Computed values

* amorphous InGaZnO$_{4}$ quenched at 3 K/ps, Ga atom (neighbours O at 1.82, 1.85 and 1.85 Å; H at 1.66 Å; nearest metal Zn at 3.02 Å; 1.66 Å from the defect) at an O vacancy holding two H (charge +2; as one H on metal and a hydroxyl; the missing O was bonded to 1 In, 1 Ga and 1 Zn; nearest metals In at 2.0 Å, Ga at 2.0 Å, Zn at 2.5 Å, Zn at 2.9 Å and Ga at 2.9 Å): r2SCAN (remark: not checked against measurements; a learned potential made the glass; without the cell's charged background, about 0.2 eV higher per unit of positive charge; with the core hole its sign may differ) initial-state chemical shift of the Ga 1s binding energy from its mean in the defect-free film 0.62 eV, initial-state contribution to the Ga 1s binding energy shift, referenced to the same atom with no defect present 0.42 eV